Computed values

compound & space group & functional & result & lab value \\
\hline
Al3GaTe2SeS & Cm, No. 8 & r2SCAN+D3(BJ) & mean separation ⟨d⟩ between aluminum and its 4 closest neighbors 2.522 Å & - \\
Ti3Pt3Sn2Si (titanium platinum tin silicide) & P3m1, No. 156 & PET-OMat-S (machine-learned potential) & E_form -0.86 eV atom⁻¹ & - \\
AuPbAs (gold lead arsenide) & P3m1, No. 156 & LDA & calculated band-gap energy 0.00 eV & - \\
MgCl2 & P63mc & LDA (VWN) & calculated band-gap energy 5.23 eV & MgCl2 (R-3m): band gap = 9.2 eV \\